DFT results

the molybdenum growth reaction Mo(CH₂CHCHCH₂)₃(gas) + 3/2 NH₃(gas) → Mo(solid) + 21/4 C₂H₄(gas) + 3/2 HCN(gas) was studied in optB88-vdW//rev-vdW-DF2 (remark: this method missed its lab check, putting depositions too far uphill), where its ΔE_el for the reaction equals 3.02 eV, its reaction free energy at 200 °C with each gas at 1 bar equals -0.95 eV, its reaction free energy at 300 °C with each gas at 1 bar equals -1.69 eV and its reaction free energy at 400 °C with each gas at 1 bar equals -2.43 eV.